compound; space group; case; theory; result
Cs2Bi2O5 (100) surface; Imma; -; r²SCAN; surface formation energy 0.24 J m⁻²
praseodymium orthotantalate (PrTaO4); P21/c; -; HSE; enthalpy of formation -3.30 eV atom⁻¹
InSnSb; P3m1; interstitial Cu; r2SCAN+rVV10; "binding energy for single-Cu insertion -0.43 eV; change in cell volume induced by one extra copper atom 5.7 Å³; change in the cell's net magnetic moment due to a single copper interstitial 0.00 μB"
MnFe4Ga; P-1; (11-1) surface; r²SCAN; surface formation energy 2.13 J m⁻²
Cu16B15AsSe32; I-4; -; r2SCANh; "crystal density 5.67 g/cm^3; energy relative to competing phases 37 meV per atom"
La2Pt3GaSi4 (101) surface; Ibam; -; r²SCAN; adsorption energy of intact H2S (r²SCAN) -0.64 eV
double perovskite Ba2ZnMoO6; -; -; r²SCAN; bulk modulus B 141 GPa
HfGeTe (001) surface; P4/nmm; -; r²SCAN; workfunction 4.67 eV
lithium cadmium vanadate (LiCdVO4); Cmcm; ion: Cu, by: interstitial, directions: 1; a search for hops corrected in HSE06 (with a learned potential, which alone relaxed some or all structures); copper interstitial migration energy along the most favorable pathway (HSE06) 0.33 eV
Rh2TaGa (331) surface; Fm-3m; -; r²SCAN; surface formation energy 1.67 J m⁻²
Pt2NiGe; Fmmm; -; r²SCAN; "elongation of the Wulff polyhedron 1.04; equilibrium crystal shape (ECS) flatness 1.05; relative area of the most exposed facet family in the Wulff construction 46 %; Wulff-shape surface energy Σγ_hkl A_hkl/ΣA_hkl 1.569 J m⁻²; energy of formation of a 5 nm nanocrystal -0.145 eV atom⁻¹; sphericity of the Wulff shape 0.95"
Sc2BiTe; R-3m; -; r²SCAN; bulk modulus B 64 GPa